DFT results

DFT (r2SCAN) run on substitutional Cl on the Al site at the Σ3 (112)[1-10] symmetric tilt grain boundary of CsCl-type NiAl, Al-site substitution at the loosest site, GB area per solute 0.80 nm² (remark: not checked against measurements) finished: solute segregation energy, referenced to a substitutional site in bulk NiAl (negative values favour segregation) = -0.56 eV